HSE06+SOC predicts that negative charge carriers (e⁻) in SrSiTeO6 in P312, No. 149 has a max. power factor/τ (T = 300 K) of 3.1 ×10¹⁰ W/(m K² s), a max. power factor/τ (T = 600 K) of 8.4 ×10¹⁰ W/(m K² s) and a max. power factor/τ (T = 900 K) of 15 ×10¹⁰ W/(m K² s).